With HISS, we obtain for the (100) surface of La4Cu2O (space group I4/mmm) (7.4 Å film) (remark: doubtful: it includes the strain energy of another functional's geometry) a surface energy γ of 0.91 J m⁻².